{"formula": "ordered GeTe0.5Se0.5", "sg": "Pmc2_1", "xc": "r²SCAN+rVV10", "E(VB) − E(VB−1) [eV]": 0.00}